Calculated properties

## Y3C (Immm)
r2SCAN+rVV10 results
rms displacement of Y along the a axis at 298 K: 0.086 Å
Y rms displacement from equilibrium along b, ⟨u_b²⟩^(1/2), at 298 K: 0.087 Å
root-mean-square displacement of yttrium along the c axis at 298 K: 0.090 Å
rms displacement of C along the a axis at 298 K: 0.091 Å
C rms displacement from equilibrium along b, ⟨u_b²⟩^(1/2), at 298 K: 0.088 Å
root-mean-square displacement of carbon along the c axis at 298 K: 0.095 Å

## NiMg3O4 (Cmmm)
r2SCAN+U results
rms displacement of O along the a axis at 298 K: 0.063 Å
O rms displacement from equilibrium along b, ⟨u_b²⟩^(1/2), at 298 K: 0.063 Å
root-mean-square displacement of oxygen along the c axis at 298 K: 0.063 Å

## RuAg3Ca2O6 (C2/m)
DFT (r2SCAN) results
rms displacement of Ru along the a axis at 298 K: 0.068 Å
Ru rms displacement from equilibrium along b, ⟨u_b²⟩^(1/2), at 298 K: 0.070 Å
root-mean-square displacement of ruthenium along the c axis at 298 K: 0.068 Å
rms displacement of O along the a axis at 298 K: 0.093 Å
O rms displacement from equilibrium along b, ⟨u_b²⟩^(1/2), at 298 K: 0.093 Å
root-mean-square displacement of oxygen along the c axis at 298 K: 0.084 Å

## BeNa2B2O5 (C2/c)
DFT (r2SCAN) results
rms displacement of Na along the a axis at 298 K: 0.111 Å
Na rms displacement from equilibrium along b, ⟨u_b²⟩^(1/2), at 298 K: 0.117 Å
root-mean-square displacement of sodium along the c axis at 298 K: 0.113 Å
rms displacement of Be along the a axis at 298 K: 0.085 Å
Be rms displacement from equilibrium along b, ⟨u_b²⟩^(1/2), at 298 K: 0.079 Å
root-mean-square displacement of beryllium along the c axis at 298 K: 0.104 Å

## TaLaNaKO5 (P4/nmm)
DFT (r2SCAN) results
root-mean-square displacement of potassium along the c axis at 298 K: 0.207 Å
r.m.s. amplitude of thermal vibration of K transverse to the c-axis at T = 298 K: 0.133 Å
root-mean-square displacement of sodium along the c axis at 298 K: 0.093 Å
r.m.s. amplitude of thermal vibration of Na transverse to the c-axis at T = 298 K: 0.098 Å
root-mean-square displacement of lanthanum along the c axis at 298 K: 0.085 Å
r.m.s. amplitude of thermal vibration of La transverse to the c-axis at T = 298 K: 0.069 Å

## Ti2Zn2SrO7 (Imm2)
DFT (r2SCAN) results
rms displacement of Ti along the a axis at 298 K: 0.068 Å
Ti rms displacement from equilibrium along b, ⟨u_b²⟩^(1/2), at 298 K: 0.069 Å
root-mean-square displacement of titanium along the c axis at 298 K: 0.081 Å
rms displacement of O along the a axis at 298 K: 0.088 Å
O rms displacement from equilibrium along b, ⟨u_b²⟩^(1/2), at 298 K: 0.090 Å
root-mean-square displacement of oxygen along the c axis at 298 K: 0.102 Å

## AlCuSeS (I2_12_12_1)
DFT (r2SCAN) results
rms displacement of Se along the a axis at 298 K: 0.094 Å
Se rms displacement from equilibrium along b, ⟨u_b²⟩^(1/2), at 298 K: 0.089 Å
root-mean-square displacement of selenium along the c axis at 298 K: 0.092 Å
rms displacement of S along the a axis at 298 K: 0.090 Å
S rms displacement from equilibrium along b, ⟨u_b²⟩^(1/2), at 298 K: 0.091 Å
root-mean-square displacement of sulfur along the c axis at 298 K: 0.093 Å

## 10H-SiC (P3m1)
DFT (r2SCAN) results
root-mean-square displacement of silicon along the c axis at 298 K: 0.050 Å
r.m.s. amplitude of thermal vibration of Si transverse to the c-axis at T = 298 K: 0.049 Å
root-mean-square displacement of carbon along the c axis at 298 K: 0.055 Å
r.m.s. amplitude of thermal vibration of C transverse to the c-axis at T = 298 K: 0.054 Å